crystal; symmetry; functional; G_H [GPa]; E_Hill [GPa]; ν_H; aggregate compressional wave velocity V_P [km s⁻¹]; transverse acoustic velocity v_T in polycrystalline form [km s⁻¹]
Zn3SnHg2S6; P1; DFT-PBEsol; 10.51; 29.81; 0.418; 3.696; 1.385